formula; space group; theory; remark; formation enthalpy [eV per atom]
orthorhombic SrCaGeO₄; Cmcm; HSE06; doubtful: it includes the strain energy of another functional's geometry; -2.53